| Formula | Space group | Method | Result |
|---|---|---|---|
| TiRu2Ni | I-4m2, #119 | SevenNet-0 (machine-learned potential) | G_H 33.94 GPa; Young's modulus (Voigt–Reuss–Hill average) 96.75 GPa; C11 245.6 GPa; C12 204.8 GPa; C13 199.7 GPa; C33 241.4 GPa |
| CdBe3S3Se | Pmm2, #25 | PET-OMat-S (machine-learned potential) | G_H 42.38 GPa; Young's modulus (Voigt–Reuss–Hill average) 107.1 GPa; Poisson's ratio (Voigt–Reuss–Hill average) 0.263; polycrystalline longitudinal sound velocity 5.976 km/s; polycrystalline transverse sound velocity 3.388 km/s; Debye temperature derived from elastic moduli 430.5 K |